Calculated properties

At the DFT (r2SCAN) level, Ti3Pd2 [P4/mmm, #123] shows a magnetic moment per atom of 0.2 μB per atom. According to DFT (PBEsol), substitutional cadmium on the magnesium site (CdMg) in Mg2Rh2Al [P4/mbm, #127] (1 in 12) has a density of states within about 0.4 eV of the Fermi energy of 0.271 states/eV per atom. According to WC, A15 Ta3Au has a density of states within about 0.4 eV of the Fermi energy of 1.122 states/eV per atom. According to hybrid DFT (HSE06), the CaCu2GeSe4 (100) surface [I-42m, #121] (9.1 Å film) has a mean nearest-neighbor separation of 2.414 angstrom, a height difference between the highest and lowest nuclei in the film of 8.957 angstrom and a separation of the closest pair of atoms of 2.327 angstrom. According to DFT (PBEsol), a neutral vacant carbon site (VC) in Sc3PtC [Imma, #74] (30-atom cell, from the pure elements) has a ΔEf of 1.0 eV. At the DFT (r2SCAN) level, Au8CdInSb6 [Immm, #71] shows a density of states within about 0.4 eV of the Fermi energy of 0.429 states/eV per atom and a mixing energy relative to Au4InSb3 and Au4CdSb3 in the Cmmm structure of -1.086 meV atom⁻¹. At the HSE06+D3(BJ) level, Bi substituting for Se (site 6 of 7) in Sn3GeSSe7 [P3m1] (1 in 21) shows a computed HOMO-LUMO energy gap ΔEHL of 0.000 eV. According to DFT (r2SCAN), a neutral vacant tin site (VSn) (site 1 of 2) in SrCaSn2Te4 [P2/m, #10] (32-atom cell) has a computed largest eigenvalue gap in the neighborhood of the Fermi level of 1.585 eV and a computed HOMO-LUMO energy gap ΔEHL of 0.000 eV. According to DFT (r2SCAN), substitutional molybdenum on the iodine site (MoI) (site 2 of 4) in NaAuI4O12 [P1, #1] (1 in 8) has a total magnetization of the cell of 1 Bohr magnetons and a largest on-site spin moment of 0.491 Bohr magnetons. According to DFT (PBEsol), Au6Cu3Ga2 [P-1] has a volume of 15 Å³/atom. At the PET-OMat-S+D3(BJ) (machine-learned potential) level, a neutral tin antisite on the selenium site (SnSe) (7-fold site) in Cs2SrSn2Se4 [C2/m, #12] (27-atom cell, from the pure elements) shows a ΔEf of 3.4 eV. At the hybrid DFT (HSE06) level, a neutral Se vacancy (site 1 of 7) in Pb6Sn2Se7Te [Pm] (32-atom cell, from the pure elements) (remark: doubtful: it includes the strain energy of another functional's geometry) shows a ΔEf of 2.5 eV. At the v2-sregTM level, the Ti2NbAl3 (11-20) surface [P-3m1, #164] (9.0 Å film) shows a computed E_gap of 0.0 eV. According to DFT (PBEsol), substitutional bismuth on the selenium site (BiSe) (site 3 of 5) in Cd7ZnSe5Te3 [P3m1, #156] (1 in 15) has an energy of substitution of 2.3 eV. At the vdW-DF-cx level, LaScCuNi3 [P3m1, #156] (remark: doubtful: it includes the strain energy of another functional's geometry) shows an E_f of -0.3 eV/atom. According to HISS, the KTlCdSnTe4 (010) surface [I222, #23] (4.2 Å film) (remark: doubtful: it includes the strain energy of another functional's geometry) has an E_surf of 0.2 J/m2.